First-principles data

Within vdW-DF3-opt2, Nb5Ni [Cmmm] is found to have a density of states within about 0.2 eV of the Fermi level of 1.019 states/eV per atom.
Si substituting for V in A15 V3Ge [Pm-3n] (1 in 24) was studied in MACE-MPA-0 (machine-learned potential), where its substitution energy equals 0.35 eV.
Within GGA-PBEsol, Y4InGaO [Pm] is found to have a theoretical band gap of 0.00 eV.
Within GGA-PBEsol, a substitutional Ru impurity at the Rh site (RuRh) (next to 12 Rh) in TaRh7 [No. 225] (substituted fraction x = 1/28) is found to have a substitution energy of -0.12 eV.
A two-dimensional crystal of SnSSe [No. 12] (2 ML) was studied in r²SCAN+D3(BJ)-ATM, where its hole mass (harmonic mean over directions) equals 0.378 m_e.
Within AM05, Co substituting for Nb in LiNbO2 [P63/mmc] (25% Co) (remark: doubtful: the moment doesn't fit the electron count, so bands are partly filled on this k-mesh) is found to have a theoretical widest gap near the Fermi level of 0.253 eV and a theoretical gap between filled and empty levels of 0.000 eV.
SrMgAlSn2 [No. 119] was studied in r²SCAN, where its lattice constant a equals 4.542 Å and its lattice constant c equals 13.14 Å.
Within rVV10, a two-dimensional crystal of dehydroxylated pyrophyllite (Al2Si4O11) (2 ML) is found to have a cleavage energy of 0.26 J/m2.
A neutral Cd-on-Na antisite defect (CdNa) (site 2 of 2) in Na2CdSnCl6 [No. 146] (30-atom supercell, referenced to the pure elements) was studied in LDA (remark: doubtful: it includes the strain energy of another functional's geometry), where its formation energy equals 3.28 eV.
A substitutional Au impurity at the Ag site (AuAg) in AgBiF5 [No. 15] (substituted fraction x = 1/4) was studied in GGA-PBEsol, where its substitution energy equals 0.61 eV.
A15 Fe(001) [No. 223] (thickness t = 9.4 Å) was studied in r²SCAN+rVV10 (remark: doubtful: it includes the strain energy of another functional's geometry), where its surface energy equals 2.71 J/m2. In experiments on Fe (phase not stated), the mean surface energy is 2.1 J/m² (generally measured just below melting point).
Sc2Pt5Zn [No. 55] was studied in MACE-MPA-0 (machine-learned potential), where its shear modulus (Hill average) equals 73.40 GPa, its Young's modulus (Hill average) equals 195.0 GPa, its Poisson's ratio (Hill average) equals 0.328, its longitudinal speed of sound in a polycrystal equals 4.429 km/s, its transverse speed of sound in a polycrystal equals 2.240 km/s and its elastic Debye temperature equals 296.4 K.